Computed values

Sc4SiGe3 in Cm, monoclinic was studied in MACE-MPA-0 (machine-learned potential), where its heat of formation equals -0.83 eV per atom.